| Crystal | Symmetry | Case | Method | Remark | Density of states N(E) averaged over approximately EF ± 0.4 eV [states/eV per atom] |
|---|---|---|---|---|---|
| WMo7 | P4/mmm | neutral V_W defect, 32-site supercell | GGA-PBEsol | doubtful | 0.611 |